First-principles data

Crystal; Case; Method; Remark; Vertical rise Δz of Cl at 8.68 fs [Å]; Vertical rise Δz of Cl at 17.68 fs [Å]; Vertical rise Δz of Cl at 26.68 fs [Å]; Vertical rise Δz of Cl at 35.68 fs [Å]; Vertical rise Δz of Cl at 46.18 fs [Å]; Vertical rise Δz of Cl at 56.68 fs [Å]
rearranged form of amorphous Al2O3 with OH, then modified (added HCl: 3.6 per nm²); recoil ejection of Cl from the surface, kick along the outward normal to the Cl atom, which has no covalent bonds to the surface and is outermost, 1.11 nm² cell at 0 K, one trajectory after a recoil of 6.957 eV; r²SCAN molecular dynamics; a learned potential made the glass; 0.53; 1.05; 1.55; 2.02; 2.53; 3.01